{"formula": "o-HfO2 (Pca21) with Ce on 12.5% of cation sites in a clustered arrangement", "case": "stress-free, Hf28Ce4O64 cell, uniform polarization reversal with oxygen crossing the cation planes, through Pbcm", "xc": "r²SCAN+rVV10", "volume per cation site (at the transition state) [Å³]": 33.26, "theoretical band gap (at the transition state) [eV]": 2.25}
{"formula": "wurtzite GaN co-doped with Li (8.33% of cation sites) and Hf (16.7% of cation sites)", "case": "stress-free, one quasi-random Ga36Hf8Li4N48 cell", "xc": "r²SCAN+rVV10", "volume per cation site [Å³]": 23.79, "c/a ratio": 1.590, "mean internal parameter u": 0.3821}
{"formula": "t-Hf0.5Zr0.5O2:Sc (P42/nmc) with 6.25% Sc on the cation sublattice and 1.56% charge-compensating V_O on the O sublattice", "case": "stress-free, one quasi-random Hf15Zr15Sc2O63 cell", "xc": "r²SCAN+rVV10", "volume per cation site [Å³]": 33.09}
{"formula": "tetragonal P42/nmc HfO2", "case": "clamped to the polar phase's (011) plane at +3% biaxial strain, in its own lowest orientation", "xc": "r²SCAN+rVV10", "remark": "the tetragonal cell is distorted, and is tetragonal only on average", "volume per cation site [Å³]": 34.08, "mean in-plane stress (positive if tensile) [GPa]": 5.6}
{"formula": "AlN in the NaCl (B1) structure containing 25% scandium on the metal sites", "case": "stress-free, one quasi-random Al36Sc12N48 cell", "xc": "r²SCAN+rVV10", "volume per cation site [Å³]": 18.12}
{"formula": "ZrO2 (polar orthorhombic, No. 29) doped with Lu and Nb on 6.25% and 6.25% of the cation sites respectively", "case": "stress-free, one quasi-random Zr28Lu2Nb2O64 cell, uniform polarization reversal through the tetragonal structure", "xc": "r²SCAN+rVV10", "volume per cation site (at the transition state) [Å³]": 34.04, "theoretical band gap (at the transition state) [eV]": 3.71}
{"formula": "tetragonal (P42/nmc) ZrO2 with Sr on 3.12% of the cation sites and compensating vacancies on 1.56% of the O sites", "case": "clamped to the polar phase's (111) plane at +2% biaxial strain, in its own lowest orientation, one quasi-random Zr31SrO63 cell", "xc": "r²SCAN+rVV10", "remark": "the tetragonal cell is distorted, and is tetragonal only on average", "volume per cation site [Å³]": 34.41, "mean in-plane stress (positive if tensile) [GPa]": 3.3}
{"formula": "Zn0.67Mg0.33O in the wurtzite structure with 6.25% of its O atoms removed without charge compensation", "case": "stress-free, one quasi-random Zn32Mg16O45 cell, uniform polarization reversal through the layered hexagonal structure", "xc": "r²SCAN+rVV10", "volume per cation site (at the transition state) [Å³]": 21.76, "c/a ratio (at the transition state)": 1.281, "theoretical band gap (at the transition state) [eV]": 2.08}
{"formula": "tetragonal (P42/nmc) Hf0.5Zr0.5O2 with Sb on 18.8% of the cation sites and compensating vacancies on 4.69% of the O sites", "case": "stress-free, one quasi-random Hf13Zr13Sb6O61 cell", "xc": "r²SCAN+rVV10", "remark": "the tetragonal cell is distorted, and is tetragonal only on average", "volume per cation site [Å³]": 34.28}
{"formula": "wurtzite Al0.67Sc0.33N with B on 8.33% of the cation sites", "case": "(0001) film at -3% biaxial strain, one quasi-random Al28Sc16B4N48 cell, lowest unconstrained path found for polarization reversal in 48 formula units", "xc": "r²SCAN+rVV10", "volume per cation site (at the transition state) [Å³]": 22.49, "c/a ratio (at the transition state)": 1.665, "theoretical band gap (at the transition state) [eV]": 3.06}
{"formula": "wurtzite Ga0.75Sc0.25N with In on 2.08% of the cation sites", "case": "stress-free, one quasi-random Ga35Sc12InN48 cell", "xc": "r²SCAN+rVV10", "volume per cation site [Å³]": 24.15, "c/a ratio": 1.591, "mean internal parameter u": 0.3833}
{"formula": "wurtzite AlN co-doped with Ca (4.17% of cation sites) and Ti (4.17% of cation sites)", "case": "stress-free, one quasi-random Al44Ca2Ti2N48 cell", "xc": "r²SCAN+rVV10", "volume per cation site [Å³]": 21.36, "c/a ratio": 1.591, "mean internal parameter u": 0.3833}
{"formula": "t-ZrO2:Nd (P42/nmc) with 18.8% Nd on the cation sublattice and 4.69% charge-compensating V_O on the O sublattice", "case": "stress-free, one quasi-random Zr26Nd6O61 cell", "xc": "r²SCAN+rVV10", "remark": "the tetragonal cell is distorted, and is tetragonal only on average; nearer to cubic than to tetragonal", "volume per cation site [Å³]": 34.93}
{"formula": "Lu-substituted AlN in the zinc blende structure, with a Lu cation site fraction of 33.3%", "case": "stress-free, one quasi-random Al32Lu16N48 cell", "xc": "r²SCAN+rVV10", "volume per cation site [Å³]": 24.41}
{"formula": "scandium-doped wurtzite AlN, 33.3% of cation sites, column-ordered along the c direction", "case": "stress-free, Al32Sc16N48 cell, lowest unconstrained path found for polarization reversal in 48 formula units", "xc": "r²SCAN+rVV10", "volume per cation site (at the transition state) [Å³]": 23.28, "c/a ratio (at the transition state)": 1.519, "theoretical band gap (at the transition state) [eV]": 3.07}
{"formula": "zb-GaN:Sr,Sn with Sr on 8.33% and Sn on 8.33% of cation sites", "case": "stress-free, one quasi-random Ga40Sr4Sn4N48 cell", "xc": "r²SCAN+rVV10", "volume per cation site [Å³]": 24.46}